DFT results

* Sc2SbTe in R3m, neutral Te monovacancy (VTe), vs. pure elements, 28 atoms/cell: LDA (remark: doubtful: it includes the strain energy of another functional's geometry) formation energy 4.14 eV
* Zr4SiC2 in P21/m, neutral Zr monovacancy (VZr) (16-fold site), vs. pure elements, 28 atoms/cell: r2SCAN formation energy 4.26 eV
* PtPdAl in Pnma, neutral Al monovacancy (VAl), vs. pure elements, 24 atoms/cell: PET-MAD-S 1.6 (machine-learned potential) formation energy 3.15 eV
* Pd6CuBi in P4/mmm, neutral Pd monovacancy (VPd) (next to 4 Cu and 8 Pd), vs. pure elements, 32 atoms/cell: HSE06 (remark: doubtful: it includes the strain energy of another functional's geometry) formation energy 1.39 eV
* Ca2AgIn8 in P4/mmm, neutral Ag monovacancy (VAg), vs. pure elements, 44 atoms/cell: PBEsol formation energy 0.42 eV
* Ni2SeS3, neutral Se monovacancy (VSe) in a sheet, vs. pure elements, 36 atoms/cell: optB86b-vdW (remark: doubtful: it includes the strain energy of another functional's geometry) formation energy 0.42 eV
* Mo2SSe3 in P3m1, neutral S monovacancy (VS), vs. pure elements, 24 atoms/cell: PET-OMat-S+D3(BJ) (machine-learned potential) formation energy 3.68 eV
* CaLaPdCu in F-43m, neutral Cu-on-Pd antisite, 32-atom cell, from the pure elements: r2SCAN+SOC (remark: doubtful: it includes the strain energy of another functional's geometry) formation energy 1.31 eV